Task: estimate the r2SCAN+rVV10 result for a Ni (111) contact to Sb2Te3 monolayer.
Answer: ideal work of separation (unrelaxed) 1.56 J/m2, equilibrium interlayer distance d_eq 2.14 angstrom, work function Φ of the contact 4.97 eV and sheet-induced vacuum level shift -0.543 eV

Task: estimate the r2SCAN+rVV10 result for monolayer ZrS3 on Al(111).
Answer: ideal work of separation (unrelaxed) 0.397 J/m2, equilibrium interlayer distance d_eq 3.27 angstrom, work function Φ of the contact 4.11 eV and sheet-induced vacuum level shift 0.619 eV